Calculated properties

We ran HSE on TaCoAl$_{5}$ (#123) and found that its average volume per atom is 15.1 Å³ per atom.
When BaSrIn$_{2}$Al$_{2}$ (#99) is calculated with PET-OMat-S (machine-learned potential), the max. Γ phonon freq. (computed cell) is 216.4 cm^-1.